Computed values

Task: estimate the result of a mean-field microkinetic model on optB88-vdW//rev-vdW-DF2 (worse than guessing on published processes) for the thermal ALD cycle MoCl5 → purge → SiH2I2 → purge for Mo5Si3 on the Si-terminated (110) surface of Mo5Si3 (doses: 10 Pa for 2 s then 100 Pa for 10 s, with 5 s purges) (remark: this model missed its lab check; some by-products' volatility is assumed; no growth of Mo5Si3; that may be false, as this functional puts deposition too far uphill; the amount may depend on the film's assumed reach).
Answer: net Mo growth per cycle (200 °C) 0.00 atoms/nm², net Si growth per cycle (200 °C) 0.00 atoms/nm², net Mo growth per cycle (300 °C) 0.00 atoms/nm², net Si growth per cycle (300 °C) 0.00 atoms/nm², net Mo growth per cycle (400 °C) 0.00 atoms/nm² and net Si growth per cycle (400 °C) 0.00 atoms/nm²

Task: estimate the rev-vdW-DF2 result for Rh(cyclo[C(CHCH3)CHCHCHCH]) adsorbed on Rh(100) (remark: an adsorbate's ring lies on the surface, and has nearly left its metal).
Answer: net Bader charge on the adsorbate -0.17 e, work function change on adsorption (one adsorbate per 1.16 nm²) -1.01 eV and highest harmonic wavenumber of the adsorbate 3099 cm-1

Task: estimate the HSE06 ΔSCF on r2SCAN+rVV10 geometries result for a surface Ga atom (bonded to 4 O; 4.7 Å below the adsorbate-free surface's top heavy atom) beside the adsorbed product of the step O-H* + O-AlMeCl* → (O)2AlCl* + CH4 (earlier: AlMe2Cl monomer binds at O-H and loses Me as CH4) on a-InGaZnO4 functionalized with OH at 6.9 groups/nm² (coverage = 0.86/nm2) (remark: its lab check passed, but had no case like this; one small patch, and a learned potential made the glass; the surface is metastable, as it has a lower form; its calibration, in a metal, may not carry over; the product may have lower forms).
Answer: core-level Ga 2p3/2 binding energy (from the vacuum level of the adsorbate-free surface, calibrated to one measured line) 1121.64 eV

Q: What does r²SCAN give for near-interface Zn_Hf in an a-HfO2/a-InGa3Zn2O8 stack (interface 1, depth 1.0 Å into a-HfO2, 5 oxygen neighbors) (remark: one site in one model; the glass itself may hold the carrier; involves a charge at which the stack's own anions bond to each other; not converged with the cell's size; the same calculation in HSE06 missed its lab check)?
A: The transition level above valence band of amorphous InGa3Zn2O8 (0/-2) is 1.05 eV.